Simulation summary

Within r2SCAN meta-GGA, W substituting for Ru in Ru₂Al₃ (I4/mmm, tetragonal) (remark: not checked against measurements) is found to have a solution energy (against bulk W and bulk Ru) of 2.52 eV. an O vacancy in amorphous In-Ga-Zn oxide (In:Ga:Zn = 5:1:3) (168-atom sample no. 2) was studied in DD-PBE0 + transition-state theory with r2SCAN prefactors (remark: a learned potential made the glass; not checked against measurements; corrected for the glass's own relaxation), where its log10 of the defect's diffusivity in cm²/s (charge +2, at 100 °C) equals -19.2 and its log10 of the defect's diffusivity in cm²/s (charge +2, at 200 °C) equals -15.1. An O atom (neighbours Zn at 1.97 Å (which has 4 O), In at 2.10 Å (5 O), Zn at 2.10 Å (4 O), In at 2.33 Å (6 O); 1.61 Å from the defect) at an O vacancy (charge +2; the missing O was bonded to 1 In and 2 Zn; nearest metals Zn at 2.0 Å, Zn at 2.1 Å, In at 2.3 Å, Zn at 3.2 Å and In at 3.6 Å) in amorphous In-Zn-O with In:Zn = 5:1 was studied in LAK on r2SCAN geometries (remark: such values missed their lab check; a learned potential made the glass; the sign means little, as η is near 1), where its quadrupole coupling C_Q of ¹⁷O equals 2.44 MHz and its field-gradient asymmetry η equals 0.83. A Pd interstitial in alpha-MoTe₂ (optimal growth conditions for doping, Pd at -0.41 eV on a chemical-potential scale where the pure element is 0) was studied in r2SCAN+rVV10 with HSE06 band edges (remark: a lower state may be missing; not checked against measurements), where its formation energy with Fermi level at valence band top (charge 0) equals 1.17 eV and its formation energy with Fermi level in mid gap equals 1.17 eV. A Si vacancy adjacent to antisite C on the Si sublattice in β-SiC (3C polytype, charge -1, spin 3/2, about Cs symmetry, nucleus: Si with 4 C at 1.87 to 1.91 Å, 1.89 Å from the atom with the most spin, mean of 2 alike) was studied in PBEsol on HSE06 geometries (remark: the isotropic part lacks core polarization), where its isotropic ²⁹Si hyperfine coupling a equals 8.70 MHz and its axial ²⁹Si hyperfine coupling b (A∥ = a + 2b) equals 0.13 MHz. Within r2SCAN+rVV10, 2D GeTe (monolayer, SnS prototype) (off-centring reoriented along the zigzag axis, fixed polar-form cell) (remark: not checked against measurements; the gap closes, so it's sensitive to the k-mesh) is found to have an energy relative to the polar form of 85.53 meV per 4-atom cell. Within rev-vdW-DF2//r2SCAN+rVV10, the ligand transfer F* + SiCl2(CH3)2 → Cl* + SiFCl(CH3)2, which hands Cl to a top Ga atom (originally bonded to 5 F) on GaF₃ in amorphous form (1.39 nm² supercell) (remark: r2SCAN+rVV10 missed its lab check on barriers; a more strongly bound state lies off this path; one site of one small amorphous model) is found to have an overall barrier (largest rise from any state to a later one, desorption included) of 0.30 eV. Pd substituting for Ge in zinc-blende GeSi (F4̄3m, cubic) was studied in r2SCAN meta-GGA, where its distance from the Pd atom to its nearest neighbour, Si (charge +1) equals 2.36 Å and its displacement of the Pd atom from the lattice site (charge +1) equals 0.06 Å. An In atom (neighbours O at 2.12, 2.14, 2.15, 2.16, 2.25 and 2.29 Å; nearest metal Ga at 3.17 Å; 4.9 Å from the defect) at an O vacancy holding one H (charge 0; as H on metal; the missing O was bonded to 2 In and 1 Zn; nearest metals In at 1.9 Å, In at 2.1 Å, Zn at 2.1 Å, Ga at 3.3 Å and Zn at 3.4 Å) in InGaZnO₄ quenched into the amorphous state at 3 K ps⁻¹ was studied in HSE06 on r2SCAN geometries (remark: not checked against measurements; a learned potential made the glass; it may ionize in a larger cell; this method's Ga and In couplings were 30 to 70% too small in two measured radicals; the isotropic part lacks core polarization; this form is never the stable one in HSE06), where its isotropic ¹¹⁵In hyperfine coupling equals 231 MHz, its principal ¹¹⁵In hyperfine value (smallest in size) equals 226 MHz, its principal ¹¹⁵In hyperfine value (middle in size) equals 226 MHz and its principal ¹¹⁵In hyperfine value (largest in size) equals 242 MHz. the elementary step SiH₄* → SiH₃* + H* on the Si termination of TaSi₂(101̄2) at 7.9 nm⁻² Br precoverage (supercell area of 1.53 nm²) was studied in optB88-vdW//rev-vdW-DF2 (remark: the same calculation in rev-vdW-DF2 missed its lab check on clean surfaces' barriers; the layer has a lower arrangement that the search missed; the surface itself rearranges; the layer rearranges into a higher form than its reference, and a lower one may exist; may include a further rebuilding of the surface; getting through the layer probably has a higher barrier), where its energy of the transition state relative to the gas-phase reactant equals 1.30 eV. Within HSE06 hybrid DFT, Ti substituting for Si adjacent to C substituting for Si in β-Si₃N₄ (charge -3, spin 1/2, about C1 symmetry, nucleus: Si with 4 N at 1.70 to 1.76 Å, 2.95 Å from the atom with the most spin) (remark: the isotropic part lacks core polarization) is found to have a principal ²⁹Si hyperfine value (smallest in size) of -4.33 MHz, a principal ²⁹Si hyperfine value (middle in size) of -4.58 MHz and a principal ²⁹Si hyperfine value (largest in size) of -7.10 MHz. Within HSE06 hybrid DFT, Cl on O's site in amorphous In-Ga-Zn oxide (In:Ga:Zn = 2:1:2) (remark: a learned potential made the glass; not checked against measurements; some of the neutral vacancies are shallow in r2SCAN, and may ionise in a larger cell) is found to have a standard deviation over sites of the Fermi level, counted upwards from the conduction band minimum, at which the ion takes two electrons and parts into a neutral O vacancy and a distant ion (charge +1) of 0.28 eV. Within HSE06 hybrid DFT, P substituting for N adjacent to Ca substituting for Ga in hexagonal GaN (spin-polarized, total moment 0 μB at charge state +1 and 1 μB at charge state 0, not the lowest-energy structure but a metastable one at charge state 0) is found to have a transition level above valence band (+1/0) of 1.21 eV and a transition level below conduction band (+1/0) of 2.00 eV. the aqueous cleavage of the Si-N bond of Si(NH2)2(OH)-NHSiH3 (a cluster model of silicon nitride) by NH2OH (by its O) (3 further explicit waters, etchant at 1 mol/L, associative path) was studied in LC-ωPBE-D3(BJ)/SMD//B3LYP-D4 (remark: this method missed its lab check), where its Gibbs energy of the third intermediate relative to the separated reactants (adduct, 25 °C) equals 42.6 kJ/mol. Within RPBE//rev-vdW-DF2, the reaction SiFI3* → SiI3* + F* on Si-terminated hexagonal MoSi2(10-11) is found to have an energy of the transition state relative to the gas-phase reactant of 1.41 eV. Within r2SCAN+rVV10, wurtzite ZnO alloyed with Na and Y at 8.33% and 8.33% of the cation sites, respectively (zero pressure, single Zn₄₀Na₄Y₄O₄₈ SQS realization, uniform (no nucleation or domain walls) switching through the layered hexagonal structure) is found to have a mean travel of the anions relative to the cations of 1.112 Å and an effective charge of an anion over its travel of -2.01 e. The recoil ejection of W from the surface of tungsten (110) (clean starting surface, added hydrogen coverage 1.2 nm⁻²) (W given momentum along the outward surface normal, 10 W-W and 1 W-H bonds to the rest of the surface, Δz = 1.10 Å below the highest atom, 0.85 nm² cell, 0 K) was studied in r2SCAN molecular dynamics (remark: this method missed its lab check on differences between elements' cohesive energies; the free atom's calculated spin isn't the real one's; it probably has to squeeze past another atom), where its threshold recoil energy equals 10.7 eV and its ratio of the threshold recoil energy to the frozen-atom removal energy equals 1.06. A Li interstitial adjacent to Ti substituting for Hf in m-HfO₂ (charge 0, spin 1/2, about C1 symmetry, nucleus: Ti with 7 O at 2.02 to 2.41 Å and 1 Li at 2.31 Å, part of the defect and with the most spin) was studied in PBEsol on HSE06 geometries (remark: transition-metal guests' couplings missed their lab check; much of the isotropic part may be the PAW potential's error; the orbital term is left out, and may be large), where its isotropic ⁴⁷Ti hyperfine coupling a equals 32.2 MHz. Within TASK, a gallium vacancy near the interface of SiO₂ with the two polar faces of GaN (d = 1.2 Å from interface 2 into GaN, (0001̄) N-face of GaN abutting SiO₂, NN: 4 N) (remark: one site in one model; the defect moves or rebonds away from this site; not converged with the cell's size; an unsure charge correction; the same calculation in HSE06 missed its lab check) is found to have an effective correlation energy U (charge -2) of 0.24 eV. Within LAK on r2SCAN geometries, an O atom (bonded to 4 Zn; 3.03 Å from the defect) at an O vacancy (charge 0; the missing O was bonded to 4 Zn; nearest metals Zn at 1.6 Å, Zn at 1.7 Å, Zn at 1.8 Å, Zn at 1.8 Å and Ga at 3.5 Å) in amorphous oxide with a metal composition of In:Ga:Zn = 1:1:4 (remark: such values missed their lab check; a learned potential made the glass) is found to have a quadrupole coupling C_Q of ¹⁷O of 3.01 MHz. Within LAK on r2SCAN geometries, a Ga atom (bonded to 4 O; 1.73 Å from the defect) at an O vacancy (charge +2; the missing O was bonded to 1 In and 2 Ga; nearest metals Ga at 1.7 Å, Ga at 2.0 Å, In at 2.5 Å, Ga at 3.0 Å and Ga at 3.0 Å) in amorphous In-Ga-O with In:Ga = 1:2 (remark: such values missed their lab check; a learned potential made the glass) is found to have a quadrupole coupling C_Q of ⁷¹Ga of 12.8 MHz. The band of the bend of SiH bonded to three Si (2 modes per cell) beside the reacting site before the step Si2H6(g) → SiH3* + SiH3* (at two bonded surface atoms (bare Si and bare Ge)) on H-terminated Si(110) (apart from the reaction site) (1.3 nm² surface cell) was studied in r2SCAN+rVV10, where its harmonic wavenumber of the band's lowest mode equals 623 cm-1 and its harmonic wavenumber of the band's highest mode equals 632 cm-1. A Cl atom (bonded to Hf, and to Pt of the surface; one of 3 alike) of intact adsorbed HfCl4 on bare Pt(111) (coverage 0.94 per nm²) was studied in r2SCAN+rVV10, where its bond length Cl-Hf equals 2.51 Å, its bond length Cl-Pt (to the surface) equals 2.42 Å and its height above the adsorbate-free surface's top heavy atom equals 2.5 Å. Within HSE06 hybrid DFT, Y,Ce-codoped t-HfO₂ (P42/nmc) with 6.25% Y and 3.12% Ce on the cation sublattice and 1.56% of O sites vacant for charge compensation (zero pressure, one Hf₂₉Y₂CeO₆₃ SQS) (remark: not checked against measurements; the tetragonal cell is distorted, and is tetragonal only on average) is found to have a mean optical permittivity of 4.42.